Simulation summary

r2SCAN ΔSCF predicts that an In atom (with a share of the trapped electrons; neighbours O at 2.11, 2.15, 2.17 and 2.18 Å; nearest metal Ga at 3.03 Å; 1.98 Å from the defect) at an O vacancy (charge 0; the missing O was bonded to 2 In and 1 Ga; nearest metals Ga at 1.7 Å, In at 2.0 Å, In at 2.5 Å, Zn at 2.9 Å and In at 3.0 Å) in a-InGaZnO₄ model prepared by cooling at 270 K/ps (remark: not checked against measurements; a learned potential made the glass) has a XPS chemical shift ΔEb of the In 3d level relative to its mean in the defect-free film of -0.32 eV.